First-principles data

With r²SCAN+D4, we obtain for SBr$_{2}$ [#82] a computed minimum direct band gap of 2.04 eV.
Calculations on SbSF [Cmc21] with DFT-HSE06 yield a computed minimum direct band gap of 2.11 eV.